[RPBE] hexagonal close-packed ruthenium (remark: not checked against measurements): total EPC strength λ = 0.467, transport e-ph coupling strength in the a direction, λ_tr,a = 0.495, c-axis transport electron–phonon coupling constant = 0.469, logarithmic average phonon frequency ω_log = 22.5 meV; vs expt.: electron–phonon coupling constant 0.41 (empirical, from tunnelling, Tc and specific heat)
[r²SCAN + spin-orbit coupling] CsCl-type MgAg (remark: not checked against measurements): total EPC strength λ = 0.236, λ_tr = 0.249, logarithmic average phonon frequency ω_log = 12.6 meV
[RPBE] Li2AgIn in F-43m, cubic (remark: not checked against measurements): total EPC strength λ = 0.442, λ_tr = 0.426, logarithmic average phonon frequency ω_log = 10.3 meV
[r²SCAN + spin-orbit coupling] Pt2CuIn in P4/mmm (remark: not checked against measurements): total EPC strength λ = 0.164, transport e-ph coupling strength in the a direction, λ_tr,a = 0.169, c-axis transport electron–phonon coupling constant = 0.182, logarithmic average phonon frequency ω_log = 11.0 meV
[PBEsol] MgAl2 in I41/amd, tetragonal (remark: not checked against measurements): total EPC strength λ = 0.461, transport e-ph coupling strength in the a direction, λ_tr,a = 0.404, c-axis transport electron–phonon coupling constant = 0.411, logarithmic average phonon frequency ω_log = 21.5 meV
[r2SCAN] niobium monosulfide in P-6m2, hexagonal (remark: not checked against measurements): total EPC strength λ = 0.606, transport e-ph coupling strength in the a direction, λ_tr,a = 0.680, c-axis transport electron–phonon coupling constant = 0.639, logarithmic average phonon frequency ω_log = 23.5 meV
[r2SCAN] rock-salt LuS in Fm-3m (remark: not checked against measurements; the phonons aren't converged): total EPC strength λ = 0.881, λ_tr = 1.29, logarithmic average phonon frequency ω_log = 9.99 meV
[RPBE] CaF2-type nickel disilicide (remark: not checked against measurements): total EPC strength λ = 0.292, λ_tr = 0.339, logarithmic average phonon frequency ω_log = 18.2 meV
[r2SCAN] HfCo2Si2 in I4/mmm, tetragonal (remark: not checked against measurements): total EPC strength λ = 0.222, transport e-ph coupling strength in the a direction, λ_tr,a = 0.250, c-axis transport electron–phonon coupling constant = 0.231, logarithmic average phonon frequency ω_log = 21.5 meV
[r²SCAN + spin-orbit coupling] ScNi2In in Fm-3m (remark: not checked against measurements): total EPC strength λ = 0.340, λ_tr = 0.382, logarithmic average phonon frequency ω_log = 13.0 meV
[PBEsol] L12 ScIr3 in Pm-3m (remark: not checked against measurements): total EPC strength λ = 0.815, λ_tr = 0.809, logarithmic average phonon frequency ω_log = 14.5 meV
[PBEsol] alpha-ThSi2-type lanthanum disilicide (remark: not checked against measurements): total EPC strength λ = 0.547, transport e-ph coupling strength in the a direction, λ_tr,a = 0.535, c-axis transport electron–phonon coupling constant = 0.517, logarithmic average phonon frequency ω_log = 19.6 meV
[RPBE] AuCu3-type YIn3 in Pm-3m, cubic (remark: not checked against measurements): total EPC strength λ = 0.527, λ_tr = 0.524, logarithmic average phonon frequency ω_log = 10.3 meV
[RPBE] scandium digermanide in Cmcm, orthorhombic (remark: not checked against measurements): total EPC strength λ = 0.483, transport e-ph coupling strength in the a direction, λ_tr,a = 0.527, electron–phonon transport coupling parameter λ_tr for current along b = 0.493, c-axis transport electron–phonon coupling constant = 0.503, logarithmic average phonon frequency ω_log = 15.6 meV
[PBEsol] SrAu5 in P6/mmm, hexagonal (remark: not checked against measurements): total EPC strength λ = 0.335, transport e-ph coupling strength in the a direction, λ_tr,a = 0.340, c-axis transport electron–phonon coupling constant = 0.328, logarithmic average phonon frequency ω_log = 6.89 meV
[PBEsol] Heusler Ni2HfAl (remark: not checked against measurements): total EPC strength λ = 0.672, λ_tr = 0.739, logarithmic average phonon frequency ω_log = 10.3 meV
[PBEsol] CrB-type ZrAl (remark: not checked against measurements): total EPC strength λ = 0.496, transport e-ph coupling strength in the a direction, λ_tr,a = 0.674, electron–phonon transport coupling parameter λ_tr for current along b = 0.517, c-axis transport electron–phonon coupling constant = 0.498, logarithmic average phonon frequency ω_log = 15.2 meV
[r2SCAN] LiIrAl2 in Fm-3m, cubic (remark: not checked against measurements): total EPC strength λ = 0.476, λ_tr = 0.474, logarithmic average phonon frequency ω_log = 17.1 meV